Simulation summary

We ran PET-OMat-S (machine-learned potential) on Y2AgSn in Fm-3m and found that its vL (polycrystal) is 3.657 km s⁻¹, its isotropic aggregate VS is 1.712 km s⁻¹ and its θD from the mean sound velocity is 195.6 K.